Computed values

NiAuAl (P4/nmm) by r2SCAN+rVV10 -> volume 13.7 Å³ per atom
RhMo2O6 (P42/mnm), (110) surface by r²SCAN -> work function 5.48 eV
ScZrP2 (I4_1/amd), interstitial H by r²SCAN -> binding energy of one added H atom -1.12 eV, volume that one added H atom takes up 3.4 Å³, change of the cell's net moment with one H atom added 0.00 μB
K2MgS2 (Ibam) by r²SCAN -> hole self-trapping energy 0.29 eV, depth of the self-trapped hole's level 1.00 eV
Zr2Si (I4/mcm), (111) face by r2SCAN+rVV10 -> surface energy 2.42 J/m²
α-SnS (Pnma) by r2SCAN+rVV10 -> density 5.10 g/cm³, energy above competing phases -87 meV/atom, cohesive energy 3.79 eV/atom [observed: density = 5.22 g/cm³ (orthorhombic, 298 K), cohesive energy = 682 kJ/mol (heats of formation)]
ZnInGaP4H4 (Pc) by HSE -> computed band gap 2.82 eV
Li3Ca2AlAs2Se2 (P2/m) by r2SCAN+rVV10 -> volume 20.9 Å³ per atom